Calculated properties

According to LAK on r2SCAN geometries, a Zn atom (bonded to 5 O; 3.67 Å from the defect) at an O vacancy (charge +2; the missing O was bonded to 2 In, 1 Ga and 1 Zn; nearest metals Zn at 2.0 Å, Ga at 2.5 Å, In at 2.6 Å, In at 2.7 Å and Ga at 2.8 Å) in In-Ga-Zn oxide (amorphous, 2:1:2 metal atomic ratio) (remark: such values missed their lab check; a learned potential made the glass) has a C_Q (e²qQ/h) of ⁶⁷Zn of 22.3 MHz.

At the r2SCAN with semicore states level, a Zn atom (bonded to 4 O at 1.89 to 2.04 Å) in amorphous Ga-Zn mixed oxide with a molar Ga-to-Zn ratio of 1:2 (defect-free, melt-quenched sample 6) (remark: such values missed their lab check; a learned potential made the glass) shows a C_Q (e²qQ/h) of ⁶⁷Zn of -21.3 MHz.